Calculations on AsMoO$_6$Sr (space group P312) with DFT-PBEsol yield a B$_0$ of 101 GPa.
With DFT-r2SCAN, we obtain for In$_2$Ni$_2$Te (space group P-6m2) a B$_0$ of 85 GPa.
With PET-OMAD-S (machine-learned potential), we obtain for AlCuNiTi (space group F-43m) a B$_0$ of 149 GPa.
With DFT-PBEsol, we obtain for Li$_2$NaSb (space group R3m) a B$_0$ of 19 GPa.
With PET-MAD-S 1.6 (machine-learned potential), we obtain for Lu2TeS (space group R3m) a B$_0$ of 83 GPa.
Calculations on Ru2Ni4Al3Ge3 (space group I4/mmm) with DFT-HSE06 yield a B$_0$ of 190 GPa.
With PET-MAD-S 1.6+D3(BJ) (machine-learned potential), we obtain for BaHgKSb (space group F-43m) a B$_0$ of 24 GPa.
With PET-MAD-S 1.6 (machine-learned potential), we obtain for Nb5In (space group P4/mmm) a B$_0$ of 128 GPa.
With PET-OMat-S (machine-learned potential), we obtain for Li$_2$NbO$_6$Ta (space group Amm2) a B$_0$ of 70 GPa.
Calculations on IrPtVW (space group Pmmm) with DFT-HSE06 yield a B$_0$ of 327 GPa.
With PET-OMat-S (machine-learned potential), we obtain for AgAl$_4$Co$_4$Cu (space group Pm) a B$_0$ of 130 GPa.
With SevenNet-0 (machine-learned potential), we obtain for Al$_2$Ni$_3$Si (space group P4/mmm) a B$_0$ of 186 GPa.